Simulation summary

low-density amorphous structure of InGaZnO4 at 4.75 grams per cubic centimetre, Ga atom (bonded to 4 O; 2.05 Å from the defect) at an O vacancy (charge 0; the missing O was bonded to 2 Ga and 1 Zn; nearest metals Ga at 2.1 Å, Ga at 2.4 Å, Zn at 2.6 Å, In at 3.6 Å and In at 3.6 Å)
functional: HSE06 on r²SCAN geometries
remark: such values missed their lab check; a learned potential made the glass
NQCC C_Q for Ga-71: -17.4 MHz

a-InGaZnO (In:Ga:Zn = 2:1:1), Ga atom (bonded to 4 O; 3.68 Å from the defect) at an O vacancy (charge 0; the missing O was bonded to 1 In, 1 Ga and 1 Zn; nearest metals Ga at 1.5 Å, In at 1.7 Å, Zn at 2.0 Å, Ga at 3.1 Å and Zn at 3.5 Å)
functional: DFT (r2SCAN)
remark: such values missed their lab check; a learned potential made the glass; the sign means little, as η is near 1
NQCC C_Q for Ga-71: 16.4 MHz
EFG asymmetry parameter η: 0.96

amorphous Ga-Zn oxide (Ga:Zn = 1:1), Ga atom (bonded to 6 O; to 5 O without the defect; 3.49 Å from the defect) at an O vacancy (charge +2; the missing O was bonded to 1 Ga and 2 Zn; nearest metals Ga at 1.8 Å, Zn at 2.1 Å, Zn at 2.2 Å, Ga at 3.2 Å and Zn at 3.5 Å)
functional: LAK on r²SCAN geometries
remark: such values missed their lab check; a learned potential made the glass
NQCC C_Q for Ga-71: -17.7 MHz

a-InGaZnO (In:Ga:Zn = 1:3:6), Ga atom (bonded to 4 O; 2.81 Å from the defect) at an O vacancy (charge +2; the missing O was bonded to 1 In, 2 Ga and 1 Zn; nearest metals Zn at 2.3 Å, In at 2.6 Å, Ga at 2.8 Å, Ga at 2.9 Å and Ga at 3.1 Å)
functional: LAK on r²SCAN geometries
remark: such values missed their lab check; a learned potential made the glass
NQCC C_Q for Ga-71: 24.7 MHz